Simulation summary

Calculations on Sn-doped a-Ti0.50Si0.50/Si contact sample 23 (dopant on Si site 2, layer 1, coordination: 3 Ti + 3 Si) with PET-MAD (a learned potential, unrelaxed) yield a segregation energy from the bulk of -0.292 eV.

Calculations on P in a void of the film (site 1, with 1 Ti, 3 Ge and 4 Si as neighbours) at a contact of amorphous Ti0.50(Si,Ge)0.50 on Si0.5Ge0.5, sample 23 with PET-MAD (a learned potential, unrelaxed) yield a segregation energy from the bulk of 2.33 eV.

Calculations on the Ga-doped a-Ti0.33(Si,Ge)0.67/Si0.5Ge0.5 contact (sample 4, dopant on Ge site 1 in plane 1, next to 1 Ti, 2 Ge and 2 Si) with r2SCAN (our DFT code, unrelaxed) yield a segregation energy from the bulk of -0.807 eV and a shift of the electron barrier of 0.117 eV.

With HSE06+SOC, we obtain for phosphorus incorporated interstitially in an amorphous Ti0.50Si0.50 film contacting Si (site 1 of sample 23, with 3 titanium and 3 silicon neighbors) a segregation energy from the bulk of -1.46 eV and a shift of the electron barrier of 0.0129 eV.

Calculations on As for Ge in the film (site 5, with 3 Ti, 2 Ge and 1 Si as neighbours) at a contact of amorphous Ti0.33(Si,Ge)0.67 on Si0.5Ge0.5, sample 4 with PET-MAD (a learned potential, unrelaxed) yield a segregation energy from the bulk of -0.611 eV.

Calculations on a-Ni0.50Si0.50/Si (contact sample 4, dopant: Sb_Si, plane 3, site 3, NN: 4 Si) with HSE06+SOC yield a segregation energy from the bulk of -0.835 eV and a shift of the electron barrier of -0.824 eV.

With r2SCAN (VASP, relaxed), we obtain for the Se-doped a-Ti0.62(Si,Ge)0.38/Si0.5Ge0.5 contact (sample 3, dopant on Ge site 3 in plane 3, next to 1 Ti, 1 Ge and 2 Si) a segregation energy from the bulk of -2.03 eV, a shift of the electron barrier of -0.464 eV and a volume added by the dopant of 0.783 Å³.

With HSE06+SOC, we obtain for substitutional Al on Si site 1 (1 Ge and 3 Si neighbors) in layer 5 of the a-Ti0.33(Si,Ge)0.67/Si0.5Ge0.5 interface (sample 4) a segregation energy from the bulk of -0.369 eV and a shift of the electron barrier of 1.02 eV.

Calculations on Sn_Si at the a-Ti0.50(Si,Ge)0.50/Si0.5Ge0.5 contact (sample 9, plane 1, site 2, neighbors: 1 Ti, 2 Ge, 2 Si) with r2SCAN (our DFT code, on VASP's structure, spin orbit: False) yield a segregation energy from the bulk of -0.355 eV and a shift of the electron barrier of 0.0635 eV.

Calculations on In for Si in plane 3 (site 1, with 2 Ge and 2 Si as neighbours) at a contact of amorphous Ti0.50(Si,Ge)0.50 on Si0.5Ge0.5, wide sample 1 with PET-MAD (a learned potential, unrelaxed) yield a segregation energy from the bulk of 0.0509 eV.

With HSE06+SOC, we obtain for a-Co0.50Si0.50/Si (contact sample 2, dopant: Sn_Si, plane 3, site 3, NN: 4 Si) a segregation energy from the bulk of 0.00832 eV and a shift of the electron barrier of -0.0234 eV.

Calculations on In for Si in plane 2 (site 2, with 4 Si as neighbours) at a contact of amorphous Ti0.33Si0.67 on Si, sample 4 with PET-MAD (a learned potential, unrelaxed) yield a segregation energy from the bulk of -0.078 eV.

With r2SCAN (our DFT code, unrelaxed), we obtain for a-Ti0.50Si0.50/Si (contact sample 23, dopant: Se_Si, plane 2, site 1, NN: 4 Si) a segregation energy from the bulk of -0.831 eV and a shift of the electron barrier of -0.492 eV.

Calculations on the Sb-for-Si substitution in layer 1 of wide a-Ti0.50Si0.50/Si interface sample 6 (site 5, NN: 1 Ti + 4 Si) with PET-MAD (a learned potential, unrelaxed) yield a segregation energy from the bulk of -0.0848 eV.

With r2SCAN (our DFT code, unrelaxed), we obtain for boron incorporated interstitially in an amorphous Ti0.50Ge0.50 film contacting Ge (site 1 of sample 2, with 3 titanium and 5 germanium neighbors) a segregation energy from the bulk of -0.623 eV and a shift of the electron barrier of -0.0944 eV.

With r2SCAN (VASP, relaxed, k points: 4, spin orbit: False), we obtain for Sb for Si in plane 2 (site 1, with 3 Ge and 1 Si as neighbours) at a contact of amorphous Ti0.50(Si,Ge)0.50 on Si0.5Ge0.5, sample 11 a segregation energy from the bulk of -0.772 eV, a shift of the electron barrier of -0.750 eV and a volume added by the dopant of 7.25 Å³.